Simulation summary

Ru(0001), with a quarter layer of O in hcp hollows (2×2), surface Ru atom (bonded to H and 9 Ru, and to C of the adsorbate; 1.2 Å below the adsorbate-free surface's top heavy atom) beside intact adsorbed Ru(EtCp)2, coverage 0.99 per nm²
functional: r2SCAN+rVV10
bond length Ru-H: 1.96 Å
shortest bond length Ru-Ru: 2.58 Å
longest bond length Ru-Ru: 2.72 Å
bond length Ru-C (to the adsorbate): 2.34 Å